Crystal, Symmetry, Case, Functional, Result
ordered InSe0.5S0.5, "P-6m2, hexagonal", -, LDA (VWN), hole mass (harmonic mean over directions) 0.113 m_e
Zn2InAlO5, P63/mmc, -, DFT (PBEsol), lowest optical phonon at the zone centre (negative if imaginary) 38.36 cm⁻¹; mean electronic relative permittivity 4.248; long-wavelength refractive index (mean over directions) 2.061; birefringence (extraordinary less ordinary index) -0.028
ZrSnS3Se, P3m1, on the lattice of TiSnS3Se, rev-vdW-DF2, mean distance to the nearest neighbour 2.571 Å; mean distance from the Zr site to its 6 nearest neighbours 2.604 Å
ZrTiO4, I-4m2, -2.4% uniaxial strain along [110], PET-OMAD-S (machine-learned potential), volume 12.7 Å³/atom